First-principles data

[hybrid DFT (HSE06)] ZrPtAl (space group P-62m) (remark: doubtful: the cells may differ in a second way, such as a distortion that only some of them made, so their differences needn't come from the stated change): N(E) within ~0.4 eV of EF = 0.502 states/eV per atom
[r2SCAN+SOC] Zr₂Ti₃Si₄ (space group #14), In_Si defect (next to 1 Si, 5 Ti and 3 Zr), 1 out of 16: N(E) within ~0.4 eV of EF = 0.613 states/eV per atom
[DFT (r2SCAN)] Nb2Ni3Si (space group R-3m), neutral Si-on-Ni antisite, 24-atom cell: N(E) within ~0.4 eV of EF = 1.025 states/eV per atom
[r2SCAN+rVV10] Ru5Rh3Co4 (space group P3m1), Pt substituting for Rh (site 3 of 3), 11.1% Pt: N(E) within ~0.4 eV of EF = 0.970 states/eV per atom, spin polarization P close to the Fermi level = -15.26 %, total magnetic moment per cell = 22.81 Bohr magnetons, highest spin magnetic moment among all atomic sites = 2.051 Bohr magnetons
[HISS] ordered In₄.₅Ga₀.₅Sn (space group #123): N(E) within ~0.4 eV of EF = 0.426 states/eV per atom
[DFT (PBEsol)] ordered CaIn₀.₅Ga₀.₅N (space group #99), Cd_Ga defect, 1 out of 4 (remark: doubtful): N(E) within ~0.4 eV of EF = 0.186 states/eV per atom
[r2SCAN+SOC] Pd3Au12In (space group P4/mmm), neutral In-on-Pd antisite (site 1 of 2), 32-atom cell: N(E) within ~0.4 eV of EF = 0.341 states/eV per atom
[DFT (r2SCAN)] BaSr₂Ru₃O₉ (space group #160): N(E) within ~0.4 eV of EF = 0.587 states/eV per atom